DFT results

Within r2SCAN+U, F6 Fe1 Li1 Yb1 (space group No. 2) is found to have a magnetic moment per atom of 0.00 Bohr magnetons per atom.

C3 Ca2 Fe2 (space group No. 12) was studied in r²SCAN, where its interband contribution to ε2 at 3 eV equals 11 and its interband contribution to ε2 at 5 eV equals 6.5.

Ba2Hf3S8 (space group C2/m) was studied in r2SCAN+rVV10, where its electron mass parallel to the b-axis equals 0.46 m0, its me* (9° from [001]) equals 1.2 m0 and its mn* at 9° to the bc-plane normal equals 1.8 m0.

Sr2LaPt4Sn3 (space group P-4m2) was studied in r²SCAN, where its reflectance dip wavelength equals 410 nm and its dip reflectance equals 34 %.

Within r²SCAN, In1 Si2 Sr2 (space group No. 127) is found to have an average volume of strontium atoms by Bader partitioning of 20.0 Å³, an average volume of indium atoms by Bader partitioning of 33.2 Å³ and an average volume of silicon atoms by Bader partitioning of 29.7 Å³.

Bi2 Cu2 O4 S2 Sc1 (space group No. 139) was studied in r2SCAN+rVV10, where its g(EF) equals 0.22 per eV per atom.

Within r²SCAN, Mg4RhPdGe2 (space group P-6m2) is found to have a number of electrons in occupied 4d states per Rh atom of 8.7, an occupied Rh 4d band centre relative to EF of -2.80 eV, a number of electrons in occupied 4d states per Pd atom of 9.5, an occupied Pd 4d band centre relative to EF of -4.12 eV, a number of electrons in occupied 4s states per Ge atom of 1.6 and an occupied Ge 4s band centre relative to EF of -9.17 eV.

Within r²SCAN, Am4 S7 (space group No. 111) is found to have a site-resolved magnetic moment (Am) of 5.95 μ_B.

Within r²SCAN, Ag1 Au1 Ga2 Sc4 (space group No. 166) is found to have an average volume of scandium atoms by Bader partitioning of 11.8 Å³, an average volume of silver atoms by Bader partitioning of 25.8 Å³, an average volume of gold atoms by Bader partitioning of 29.7 Å³ and an average volume of gallium atoms by Bader partitioning of 26.0 Å³.

Within r²SCAN, Sm2Fe3Si5 (space group P4/mnc) is found to have a g(EF) of 0.22 per eV per atom.

Within r²SCAN, TlClO3 (space group R3m) is found to have a valence-band hole effective mass within the ab plane of 6.6 m0 and a m*h,∥c of 2.4 m0.

TlCuSbSe3 (space group P21/m) was studied in r2SCAN+rVV10, where its bulk resistivity times mean free path along the axis where the product is largest equals 102 ×10⁻¹⁶ Ω m².

Ac4 S3 Si1 (space group No. 139) was studied in r2SCAN+rVV10, where its theoretical energy gap including spin-orbit interaction equals 0.00 eV.

B2 Ir1 Ni1 Sr1 (space group No. 119) was studied in r²SCAN, where its real relative permittivity (n² − k²) at 633 nm equals 1.6 and its dielectric loss factor ε″ at 633 nm wavelength equals 15.

Pt4 W1 (space group No. 87) was studied in r²SCAN, where its stiffness matrix element C16 equals -36.2 GPa.

Zr4Mn3Rh (space group Pmmm) was studied in r²SCAN, where its magnetic moment per atom equals 0.86 Bohr magnetons per atom.

Cl1 S1 Y1 (space group No. 59) was studied in r2SCAN+rVV10, where its electron effective mass along a equals 0.68 m0, its electron m* (∥ c) equals 1.0 m0 and its electron mass parallel to the b-axis equals 1.6 m0.

C2 S1 Zr3 (space group No. 194) was studied in r²SCAN, where its stiffness matrix element C11 equals 356 GPa, its stiffness matrix element C12 equals 96.4 GPa, its stiffness matrix element C13 equals 108 GPa, its stiffness matrix element C33 equals 347 GPa and its stiffness matrix element C44 equals 139 GPa.

Al3 Pd1 Ti2 (space group No. 194) was studied in r²SCAN, where its enthalpy of formation equals -0.62 eV/atom.

La6 Sc1 Se8 (space group No. 225) was studied in r2SCAN+rVV10, where its nearest-neighbour bond length d(Sc–Se) equals 2.81 Å and its nearest-neighbour bond length d(La–Se) equals 3.01 Å.

tetragonal Ba₂CoSi₂O₇ was studied in r2SCAN+U, where its stiffness matrix element C11 equals 144 GPa, its stiffness matrix element C12 equals 76.3 GPa, its stiffness matrix element C13 equals 64.8 GPa, its stiffness matrix element C33 equals 135 GPa, its stiffness matrix element C44 equals 42.5 GPa and its stiffness matrix element C66 equals 45.1 GPa.

Within r2SCAN+rVV10, Se2 Te1 (space group No. 166) is found to have an electron density-of-states effective mass of 0.099 m0, a NC (300 K) of 7.8e+17 per cm³, a ΔE to next CB of 0.92 eV, a valence-band hole effective mass of 0.60 m0, an effective hole mass for density of states calculations of 2.4 m0 and an effective density of states for holes at T = 300 K of 9.5e+19 per cm³.

Cu2 In1 La2 Rh5 (space group No. 127) was studied in r²SCAN, where its intraband plasma frequency equals 2.73 eV, its Fermi velocity vF (rms) equals 2.44 ×10⁵ m/s, its ρλ equals 19.4 ×10⁻¹⁶ Ω m², its minimum plasma frequency equals 2.34 eV, its maximum plasma frequency equals 3.39 eV and its ρλ along the most favorable axis equals 13.5 ×10⁻¹⁶ Ω m².

Within r2SCAN+rVV10, Rb1 S3 Si1 (space group No. 2) is found to have an E(VB) − E(VB−1) of 0.43 eV.

Within r²SCAN, Al1 Sc5 Zn4 (space group No. 123) is found to have a PDOS(EF) of scandium 3d orbitals per eV per atom of Sc of 1.05, a PDOS(EF) of zinc 3d orbitals per eV per atom of Zn of 0.020 and a PDOS(EF) of aluminum 3p orbitals per eV per atom of Al of 0.17.

Cl5 O1 Rb2 W1 (space group No. 107) was studied in r2SCAN+U+rVV10, where its average volume of rubidium atoms by Bader partitioning equals 27.1 Å³, its average volume of tungsten atoms by Bader partitioning equals 11.6 Å³, its average volume of oxygen atoms by Bader partitioning equals 20.0 Å³ and its average volume of chlorine atoms by Bader partitioning equals 29.8 Å³.

As2 Na1 Sn2 (space group No. 166) was studied in r2SCAN+rVV10, where its absorption cross section per unit volume of a small sphere in water from 400 to 700 nm equals 8.2 μm²/μm³ and its absorption cross section per unit volume of a small sphere in water from 700 to 1350 nm equals 4.4 μm²/μm³.

SrLaZn2 (space group P4/mmm) was studied in r²SCAN, where its real relative permittivity (n² − k²) at 633 nm equals -7.5 and its dielectric loss factor ε″ at 633 nm wavelength equals 18.

Within r²SCAN, o-zirconium ruthenium phosphide is found to have a ħω_p (intraband, unscreened) of 2.93 eV, a smallest principal Drude plasma energy ħω_p of 2.67 eV, a lowest plasmon energy of 21.28 eV, a solar absorptance at zero transmittance of 48 %, a visible light transmission (VLT) through a 10 nm film of 21 % and a width of the hyperbolic region of 0.00 eV.

Within r²SCAN, Ba3 Eu1 Nb2 O9 (space group No. 164) is found to have a saturation magnetisation μ_0M_s of 0.36 T and a spin polarisation at the Fermi level of 96 %.

Cu1 O1 S1 Y1 (space group No. 129) was studied in r²SCAN, where its E above hull equals 36 meV per atom, its cohesion energy equals 5.70 eV/atom and its D_calc equals 5.50 g/cm³.

Within r²SCAN, Li2 Pa1 S6 Ti2 (space group No. 12) is found to have a mean atomic volume of 19.5 Å3/atom.